Computed values

Calculations on I2O6Zn in P21 with r²SCAN yield a vibrational contribution to the free energy at 50 K of 62 meV per atom, a vibrational contribution to the free energy at 100 K of 59 meV per atom, a vibrational contribution to the free energy at 200 K of 46 meV per atom, a vibrational contribution to the free energy at 298 K of 25 meV per atom, a vibrational contribution to the free energy at 600 K of -76 meV per atom and a vibrational contribution to the free energy at 1000 K of -265 meV per atom.